ωB97M-V/SMD//B3LYP-D4 predicts that the aqueous reaction of water with the HfO2 model cluster Hf(OH)3-OHf(OH)3 that breaks the Hf–O bond (4 extra explicit H2O, pure water, hydrolysis reaction) (remark: this method missed its lab check; the change with temperature is unreliable; the metal has fewer neighbors than in many solids, so may react far more easily than its film; the metal may hold too few waters; ωB97M-V's barriers on metals are below measured ones; forms with a further bridge, which can be much lower, were left out) has a ΔG‡(80 °C, largest rise from reactants or any earlier minimum) of 57.7 kJ mol⁻¹, a log10 of the Eyring rate constant per bond (s⁻¹) in pure water at 80 °C of 4.3, a ΔG‡(160 °C, largest rise from reactants or any earlier minimum) of 59.0 kJ mol⁻¹ and a log10 of the Eyring rate constant per bond (s⁻¹) in pure water at 160 °C of 5.8.
ωB97M-V/SMD//B3LYP-D4 predicts that the rupture of the Si–Br bond of the post-halogen-etch silicon model cluster Si(SiH3)3–Br by HF(aq) (1 extra explicit H2O, 1 M etchant, associative mechanism) (remark: this method missed its lab check; the change with temperature is unreliable) has a ΔG‡(80 °C, largest rise from reactants or any earlier minimum) of 43.2 kJ mol⁻¹ and a log10 of the Eyring rate constant per bond (s⁻¹) at 80 °C and 1 M etchant of 6.5.
ωB97M-V/SMD//B3LYP-D4 gives H3PO4 attack on a Si(GeH3)3-OH cluster representing SiGe with Si–O bond rupture in aqueous medium (3 additional explicit water molecules, 1 M etchant, direct pathway without adduct formation) (remark: this method missed its lab check; the change with temperature is unreliable) a ΔG‡(80 °C, largest rise from reactants or any earlier minimum) of 79.6 kJ mol⁻¹, a log10 of the Eyring rate constant per bond (s⁻¹) at 80 °C and 1 M etchant of 1.1, a ΔG‡(160 °C, largest rise from reactants or any earlier minimum) of 96.6 kJ mol⁻¹ and a log10 of the Eyring rate constant per bond (s⁻¹) at 160 °C and 1 M etchant of 1.3.
ωB97M-V/SMD//B3LYP-D4 predicts that H3PO4-mediated hydrolysis of the Si-O bond in the Si(CH2CH2CF3)(OH)2-OSiH3 cluster (low-k film or silane monolayer model) in aqueous solution (microsolvated by 3 extra waters, 1 mol/L etchant, associative route) (remark: this method missed its lab check; the change with temperature is unreliable) has a ΔG‡(80 °C, largest rise from reactants or any earlier minimum) of 113.2 kJ mol⁻¹, a log10 of the Eyring rate constant per bond (s⁻¹) at 80 °C and 1 M etchant of -3.9, a ΔG‡(160 °C, largest rise from reactants or any earlier minimum) of 134.0 kJ mol⁻¹ and a log10 of the Eyring rate constant per bond (s⁻¹) at 160 °C and 1 M etchant of -3.2.
ωB97M-V/SMD//B3LYP-D4 predicts that the Sn(OH)3-NHSn(OH)3 + H2O reaction (aq, Sn–N cleavage, cluster model of oxidized Sn nitride surface) (3 extra explicit H2O, pure water, hydrolysis reaction) (remark: this method missed its lab check; the change with temperature is unreliable; the metal has fewer neighbors than in many solids, so may react far more easily than its film; the metal may hold too few waters; ωB97M-V's barriers on metals are below measured ones; forms with a further bridge, which can be much lower, were left out) has a ΔG‡(80 °C, largest rise from reactants or any earlier minimum) of 70.7 kJ mol⁻¹, a log10 of the Eyring rate constant per bond (s⁻¹) in pure water at 80 °C of 2.4, a ΔG‡(160 °C, largest rise from reactants or any earlier minimum) of 72.9 kJ mol⁻¹ and a log10 of the Eyring rate constant per bond (s⁻¹) in pure water at 160 °C of 4.2.
ωB97M-V/SMD//B3LYP-D4 predicts that the aqueous cleavage of the Ti-O bond of Ti(OH)2F-OTi(OH)3 (a cluster model of TiO2) by HF with H3O⁺ (3 further explicit waters, etchant at 1 mol/L, its parts already together, a path on which the metal first binds the new group) (remark: this method missed its lab check; the change with temperature is unreliable; the metal has fewer neighbors than in many solids, so may react far more easily than its film; the metal may hold too few waters; ωB97M-V's barriers on metals are below measured ones; forms with a further bridge, which can be much lower, were left out) has a ΔG‡(80 °C, largest rise from reactants or any earlier minimum) of 55.4 kJ mol⁻¹ and a decadic logarithm of the Eyring–Polanyi rate per bond in s⁻¹ at 80 °C with the pre-formed etchant complex at 1 mol dm⁻³ of 4.7.
ωB97M-V/SMD//B3LYP-D4 predicts that the aqueous cleavage of the Si-O bond of Si-OH at a corner of the cube Si8O12, whose other corners bear H (a cluster model of SiO2) by H3PO4 (3 further explicit waters, etchant at 1 mol/L, associative path) (remark: this method missed its lab check; the change with temperature is unreliable; a structure keeps a stray imaginary mode; the vibrations don't confirm a saddle) has a ΔG‡(80 °C, largest rise from reactants or any earlier minimum) of 93.0 kJ mol⁻¹, a log10 of the Eyring rate constant per bond (s⁻¹) at 80 °C and 1 M etchant of -0.9, a ΔG‡(160 °C, largest rise from reactants or any earlier minimum) of 112.3 kJ mol⁻¹ and a log10 of the Eyring rate constant per bond (s⁻¹) at 160 °C and 1 M etchant of -0.6.
ωB97M-V/SMD//B3LYP-D4 gives HF attack on a Zr(OH)F2-OZr(OH)3 cluster representing ZrO2 with Zr–O bond rupture in aqueous medium (3 additional explicit H₂O, etchant at 1 mol L⁻¹, path starting with binding of the new group at the metal center) (remark: this method missed its lab check; the change with temperature is unreliable; the metal has fewer neighbors than in many solids, so may react far more easily than its film; the metal may hold too few waters; ωB97M-V's barriers on metals are below measured ones; forms with a further bridge, which can be much lower, were left out) a ΔG‡(80 °C, largest rise from reactants or any earlier minimum) of 53.6 kJ mol⁻¹ and a log10 of the Eyring rate constant per bond (s⁻¹) at 80 °C and 1 M etchant of 4.9.
ωB97M-V/SMD//B3LYP-D4 gives the Si-O bond-breaking step in wet etching of Ga silicate by aqueous OH⁻ (cluster model SiF3-OGa(OH)2(H2O)) (microsolvated by 3 extra waters, 1 mol/L etchant, associative route) (remark: this method missed its lab check; the change with temperature is unreliable; the vibrations don't confirm a saddle; the metal has fewer neighbors than in many solids, so may react far more easily than its film; the metal may hold too few waters; forms with a further bridge, which can be much lower, were left out) a ΔG‡(80 °C, largest rise from reactants or any earlier minimum) of 33.8 kJ mol⁻¹ and a log10 of the Eyring rate constant per bond (s⁻¹) at 80 °C and 1 M etchant of 7.9.
ωB97M-V/SMD//B3LYP-D4 gives the aqueous cleavage of the Ge-O bond of Ge(OH)F2-OSiH3 (a cluster model of SiGe's oxide) by HF with H3O⁺ (3 further explicit waters, etchant at 1 mol/L, its parts already together, associative path) (remark: this method missed its lab check; the change with temperature is unreliable) a ΔG‡(80 °C, largest rise from reactants or any earlier minimum) of 42.3 kJ mol⁻¹ and a decadic logarithm of the Eyring–Polanyi rate per bond in s⁻¹ at 80 °C with the pre-formed etchant complex at 1 mol dm⁻³ of 6.6.
ωB97M-V/SMD//B3LYP-D4 predicts that the breaking of the Si-N bond by F⁻(aq) in silicon nitride modeled as the cluster Si(NH2)3-NH2 (microsolvated by 4 extra waters, 1 mol/L etchant, associative route) (remark: this method missed its lab check; the change with temperature is unreliable; ωB97M-V's Si-N barriers are far below those from measured etch rates) has a ΔG‡(80 °C, largest rise from reactants or any earlier minimum) of 63.8 kJ mol⁻¹ and a log10 of the Eyring rate constant per bond (s⁻¹) at 80 °C and 1 M etchant of 3.4.
ωB97M-V/SMD//B3LYP-D4 gives the aqueous cleavage of the Si-N bond of Si(OH)3-NHSiH3 (a cluster model of silicon nitride) by acid hydrolysis with H3O⁺ (no further explicit waters, etchant at 1 mol/L, associative path) (remark: this method missed its lab check; the change with temperature is unreliable; with so few waters the barrier may be far off; ωB97M-V's Si-N barriers are far below those from measured etch rates) a ΔG‡(80 °C, largest rise from reactants or any earlier minimum) of 53.4 kJ mol⁻¹, a log10 of the Eyring rate constant per bond (s⁻¹) at 80 °C and 1 M etchant of 5.0, a ΔG‡(160 °C, largest rise from reactants or any earlier minimum) of 54.1 kJ mol⁻¹ and a log10 of the Eyring rate constant per bond (s⁻¹) at 160 °C and 1 M etchant of 6.4.
ωB97M-V/SMD//B3LYP-D4 gives the aqueous cleavage of the Ta-O bond of TaO(OH)2-OTaO(OH)2 (a cluster model of Ta2O5) by HF (6 further explicit waters, etchant at 1 mol/L, a path on which the metal first binds the new group) (remark: this method missed its lab check; the change with temperature is unreliable; the metal has fewer neighbors than in many solids, so may react far more easily than its film; the metal may hold too few waters; ωB97M-V's barriers on metals are below measured ones; forms with a further bridge, which can be much lower, were left out) a ΔG‡(80 °C, largest rise from reactants or any earlier minimum) of 62.4 kJ mol⁻¹ and a log10 of the Eyring rate constant per bond (s⁻¹) at 80 °C and 1 M etchant of 3.6.
ωB97M-V/SMD//B3LYP-D4 predicts that the aqueous cleavage of the Si-O bond of Si(OH)3-OAs(OH)2 (a cluster model of arsenic-doped oxide) by OH⁻ with N(CH3)4⁺ (microsolvated by 3 additional H2O, c(preassociated etchant) = 1 mol/L, associative path) (remark: this method missed its lab check; the change with temperature is unreliable) has a ΔG‡(80 °C, largest rise from reactants or any earlier minimum) of 45.2 kJ mol⁻¹ and a decadic logarithm of the Eyring–Polanyi rate per bond in s⁻¹ at 80 °C with the pre-formed etchant complex at 1 mol dm⁻³ of 6.2.
ωB97M-V/SMD//B3LYP-D4 predicts that the aqueous-phase Si-Si bond-breaking reaction of HF2⁻ with SiH2-SiH2 in cyclic SiH2(SiH2)5 (a model compound for amorphous Si) (microsolvated by 3 extra waters, 1 mol/L etchant, associative route) (remark: this method missed its lab check; the change with temperature is unreliable) has a ΔG‡(80 °C, largest rise from reactants or any earlier minimum) of 112.3 kJ mol⁻¹ and a log10 of the Eyring rate constant per bond (s⁻¹) at 80 °C and 1 M etchant of -3.7.
ωB97M-V/SMD//B3LYP-D4 predicts that the aqueous SiF3-OSi(OH)3 + HF2⁻ reaction (Si–O cleavage, SiO2 cluster model) (no additional explicit H2O molecules, 1 mol/L etchant, associative route) (remark: this method missed its lab check; the change with temperature is unreliable; with so few waters the barrier may be far off) has a ΔG‡(80 °C, largest rise from reactants or any earlier minimum) of 56.3 kJ mol⁻¹ and a log10 of the Eyring rate constant per bond (s⁻¹) at 80 °C and 1 M etchant of 4.5.
ωB97M-V/SMD//B3LYP-D4 gives the aqueous InCl2(H2O)-OIn(OH)2(H2O) + OH⁻ reaction (In–O cleavage, In2O3 cluster model) (hydrolysis reaction, 3 additional explicit waters, etchant concentration 1 mol/L) (remark: this method missed its lab check; the change with temperature is unreliable; the metal has fewer neighbors than in many solids, so may react far more easily than its film; the metal may hold too few waters; ωB97M-V's barriers on metals are below measured ones; forms with a further bridge, which can be much lower, were left out) a ΔG‡(80 °C, largest rise from reactants or any earlier minimum) of 28.9 kJ mol⁻¹ and a log10 of the Eyring rate constant per bond (s⁻¹) at 80 °C and 1 M etchant of 8.6.
ωB97M-V/SMD//B3LYP-D4 predicts that ClO⁻-mediated Ge–Ge bond oxidation of the Ge model cluster Ge(GeH3)3–GeH3 in water (one-step oxidation, [etchant] = 1 M, 3 extra explicit H2O) (remark: this method missed its lab check; the change with temperature is unreliable; only the oxidant's O transfer was searched, and its Cl transfer may be much faster; ωB97M-V's barriers for Ge and SiGe are far above those from measured etch rates) has a ΔG‡(80 °C, largest rise from reactants or any earlier minimum) of 122.4 kJ mol⁻¹ and a log10 of the Eyring rate constant per bond (s⁻¹) at 80 °C and 1 M etchant of -5.2.
ωB97M-V/SMD//B3LYP-D4 predicts that the aqueous cleavage of the Si-Ge bond of SiH(GeH3)(OH)-GeH3 (a cluster model of SiGe) by water (helped by NH3) (3 further explicit waters, etchant at 1 mol/L, associative path) (remark: this method missed its lab check; the change with temperature is unreliable; ωB97M-V's barriers for Ge and SiGe are far above those from measured etch rates) has a ΔG‡(80 °C, largest rise from reactants or any earlier minimum) of 60.7 kJ mol⁻¹ and a log10 of the Eyring rate constant per bond (s⁻¹) at 80 °C and 1 M etchant of 3.9.
ωB97M-V/SMD//B3LYP-D4 predicts that the aqueous cleavage of the Si-Si bond of SiF3-SiH2CH3 (a cluster model of carbon-doped silicon) by HF2⁻ (3 further explicit waters, etchant at 1 mol/L, associative path) (remark: this method missed its lab check; the change with temperature is unreliable) has a ΔG‡(80 °C, largest rise from reactants or any earlier minimum) of 88.6 kJ mol⁻¹ and a log10 of the Eyring rate constant per bond (s⁻¹) at 80 °C and 1 M etchant of -0.2.
ωB97M-V/SMD//B3LYP-D4 predicts that the wet-etch step in which aqueous H2O2 breaks the In-O bond of the In2O3 cluster model InF2(H2O)-OIn(OH)2(H2O) while keeping its own O-O bond (3 additional explicit H₂O, etchant at 1 mol L⁻¹, path starting with binding of the new group at the metal center) (remark: this method missed its lab check; the change with temperature is unreliable; a structure keeps a stray imaginary mode; the metal has fewer neighbors than in many solids, so may react far more easily than its film; the metal may hold too few waters; ωB97M-V's barriers on metals are below measured ones; forms with a further bridge, which can be much lower, were left out) has a ΔG‡(80 °C, largest rise from reactants or any earlier minimum) of 45.2 kJ mol⁻¹ and a log10 of the Eyring rate constant per bond (s⁻¹) at 80 °C and 1 M etchant of 6.2.
ωB97M-V/SMD//B3LYP-D4 gives the aqueous cleavage of the Si-Si bond of Si(OH)3-SiH2PH2 (a cluster model of phosphorus-doped silicon) by F⁻ (microsolvated by 3 extra waters, 1 mol/L etchant, associative route) (remark: this method missed its lab check; the change with temperature is unreliable) a ΔG‡(80 °C, largest rise from reactants or any earlier minimum) of 50.4 kJ mol⁻¹ and a log10 of the Eyring rate constant per bond (s⁻¹) at 80 °C and 1 M etchant of 5.4.
ωB97M-V/SMD//B3LYP-D4 predicts that the aqueous cleavage of the Si-P bond of SiH2(OH)-PH2 (a cluster model of phosphorus-doped silicon) by acid hydrolysis with H3O⁺ (3 additional explicit water molecules, 1 M etchant, direct pathway without adduct formation) (remark: this method missed its lab check; the change with temperature is unreliable; probably too high, as the hydronium must stay beside the bond) has a ΔG‡(80 °C, largest rise from reactants or any earlier minimum) of 90.8 kJ mol⁻¹, a log10 of the Eyring rate constant per bond (s⁻¹) at 80 °C and 1 M etchant of -0.6, a ΔG‡(160 °C, largest rise from reactants or any earlier minimum) of 105.4 kJ mol⁻¹ and a log10 of the Eyring rate constant per bond (s⁻¹) at 160 °C and 1 M etchant of 0.2.
ωB97M-V/SMD//B3LYP-D4 predicts that Si–O scission (cluster: Si(CH3)(OH)2-OSiH3, model for: low-k SiCOH, etchant: aq. H3PO4 with H3O⁺) (microsolvated by 3 additional H2O, c(preassociated etchant) = 1 mol/L, associative path) (remark: this method missed its lab check; the change with temperature is unreliable) has a ΔG‡(80 °C, largest rise from reactants or any earlier minimum) of 95.8 kJ mol⁻¹, a decadic logarithm of the Eyring–Polanyi rate per bond in s⁻¹ at 80 °C with the pre-formed etchant complex at 1 mol dm⁻³ of -1.3 and a decadic logarithm of the Eyring–Polanyi rate per bond in s⁻¹ at 160 °C with the pre-formed etchant complex at 1 mol dm⁻³ of -0.8.